4H-SiC (P6$_3$mc, No. 186), complex of a substitutional Sc impurity at the Si site and a substitutional As impurity at the Si site, 4H polytype, charge +1, spin 1/2, on the hexagonal site of Si and the quasi-cubic site of Si, about Cs symmetry, nucleus: Si with 4 C at 1.87 to 1.89 Å, 4.5 Å from the atom with the most spin, mean of 2 alike / HSE06 hybrid DFT (remark: the isotropic part lacks core polarization) / isotropic part of the ²⁹Si hyperfine tensor -6.45 MHz / anisotropic ²⁹Si hyperfine constant b (A∥ = a + 2b) -2.56 MHz